DFT results

With B3LYP-D4/C-PCM, we obtain for the aqueous cleavage of the Si-O bond of Si(OH)2(O⁻)-OSiH3 (a cluster model of SiO2 in an alkali) by acid hydrolysis with H3O⁺ (3 further explicit waters, etchant at 1 mol/L, associative path) (remark: this method missed its lab check) a free energy difference at 25 °C between the two points that fix the ωB97M-V barrier (upper minus lower) of 90.2 kJ/mol.